Al5PBi2Sb2 [R3m] (biaxially strained by +1.6% in the (0001) plane, cell otherwise fixed) was studied in DFT (r2SCAN) (remark: without LO-TO splitting), where its highest phonon wavenumber at q = 0 (without LO–TO splitting) equals 410 cm-1. Within PET-OMAD-S (machine-learned potential), Ti4ZnInO2 [P-6m2] (+1.2% biaxial strain in the (10-10) plane) is found to have a cell volume per atom of 14 Å³/atom.